| compound | system | method | length of the breaking W–Br bond [Å] | Mayer bond index of the breaking W···Br bond | length of the breaking H–O bond [Å] | Mayer bond index of the breaking H···O bond | distance between the W and O atoms of the bond being made [Å] | Mayer bond order (MBO) of the W–O bond being formed |
|---|---|---|---|---|---|---|---|---|
| gas-phase protonolysis TS for W(CH3O)Br4 + CH3OH → W(CH3O)2Br3 + HBr | on the S = 1/2 spin surface | ωB97X-D3(BJ) | 2.79 | 0.45 | 1.48 | 0.18 | 1.94 | 0.89 |